Crystal  System  Functional  Remark  Intrinsic coercive field from the path's steepest slope (forward) [MV/cm]  Intrinsic coercive field from the path's steepest slope (backward) [MV/cm]
polar orthorhombic (Pca21) HfO2 with Mg on 3.12% of the cation sites and Mo on 3.12% of the cation sites  stress-free, one quasi-random Hf30MgMoO64 cell, uniform polarization reversal through the tetragonal structure  r2SCAN+rVV10  this method missed its lab check; real films switch at far lower fields  14.6  14.7
(Ca, Ti)-codoped w-GaN with Ca on 8.33% and Ti on 8.33% of cation sites  (0001) film at -2% biaxial strain, one quasi-random Ga40Ca4Ti4N48 cell, uniform polarization reversal through the layered hexagonal structure  r2SCAN meta-GGA  the same calculation in r2SCAN+rVV10 missed its lab check; real films switch at far lower fields  43.5  44.4